First-principles data

crystal & symmetry & system & method & remark & result \\
\hline
orthorhombic ruthenium diboride & - & magnesium replacing ruthenium (MgRu), site fraction 1/8 & rev-vdW-DF2 & doubtful: it includes the strain energy of another functional's geometry & substitution energy E_sub 2.7 eV \\
Cu2ZnSnS4 & I-42m & V substituting for Cu, 1 in 8 & BEEF-vdW & doubtful: the moment doesn't fit the electron count, so bands are partly filled on this k-mesh & total magnetic moment per cell 2.933 μB; largest local spin magnetic moment μ_spin 2.296 μB \\
WRhPtNi intermetallic & I-4m2, tetragonal & - & MACE-MPA-0 (machine-learned potential) & - & mean atomic volume 14 Å³ per atom \\
K3H2F & Immm, orthorhombic & - & PBEsol+D3(BJ) & - & directional harmonic mean hole mass ⟨1/m_h*⟩⁻¹ 1.667 m0 \\
GaBaSbF(100) surface & P4/nmm, tetragonal & film 7.2 angstroms in thickness & DFT-r2SCAN & - & surface energy σ 0.4 J m-2 \\
Ta12SbAs17P6 & Cm, monoclinic & - & OFR2 & - & DOS near E_F (about ±0.4 eV) 0.142 states/eV per atom \\
TiRu5Al4 intermetallic & P4/mmm, tetragonal & - & DFT-PBEsol & - & incompressibility 222 GPa \\
LiNbO2 & P63/mmc & Re substituting for Nb, 1 in 8 & DFT-PBEsol & doubtful: the moment doesn't fit the electron count, so bands are partly filled on this k-mesh & theoretical widest DOS gap near the Fermi level E_F 1.058 eV; theoretical HOMO-LUMO gap 0.000 eV \\